Computed values

rhombohedral intermetallic Sc$_{3}$MgNi$_{8}$ (R3m, rhombohedral) / r²SCAN / heat of formation: -0.43 eV atom⁻¹
tetragonal chromium hydride CrH$_{2}$ (I4/mmm, tetragonal) / r²SCAN / product of resistivity and electron mean free path along the least favourable axis: 29.0 ×10⁻¹⁶ Ω m²